First-principles data

Formula  Symmetry  Theory  Result
La3Ni8Ga  R3m  r²SCAN  mean Bader charge (La) 1.19 e; mean Bader charge (Ni) -0.45 e; mean Bader charge (Ga) 0.01 e
ZnAlF5  Immm  r²SCAN  mean Bader charge (Zn) 1.56 e; mean Bader charge (Al) 2.65 e; mean Bader charge (F) -0.84 e
AgZn  I4$_{1}$/amd  r²SCAN  mean Bader charge (Ag) -0.26 e; mean Bader charge (Zn) 0.26 e
Ca2Ag3AsO6  C2/m  r²SCAN  mean Bader charge (Ag) 0.50 e; mean Bader charge (Ca) 1.58 e; mean Bader charge (As) 2.82 e; mean Bader charge (O) -1.25 e